First-principles data

Within r2SCAN+U, LiFe(CO3)(SO4) (P21) is found to have a first-neighbor distance r(C–O) of 1.23 Å, a first-neighbor distance r(S–O) of 1.46 Å, a first-neighbor distance r(Li–O) of 1.87 Å and a first-neighbor distance r(Fe–O) of 2.00 Å. lanthanum(III) selenide (P-3m1) was studied in r2SCAN+rVV10, where its first-neighbor distance r(La–Se) equals 2.91 Å. tetragonal dichromium boride was studied in DFT (r2SCAN), where its distance between nearest boron atoms equals 2.12 Å and its first-neighbor distance r(Cr–B) equals 2.18 Å. Within DFT (r2SCAN), NbV4W5 (P4/mmm) is found to have a first-neighbor distance r(V–W) of 2.66 Å and a first-neighbor distance r(Nb–W) of 2.76 Å.